Crystal & System & Method & Change in the cell's outward dipole (with the products adsorbed, from the surface before the step) [e Å] \\
\hline
otherwise saturated Cl/Si(001)-(2×1) surface & reaction SnCl2(g) → SnCl2* (addition to dangling bonds; the Sn atom bridges the two sites) at the two atoms of one dimer (bare Si and bare Si), 2.36 nm² cell & r2SCAN+rVV10 & -0.21 \\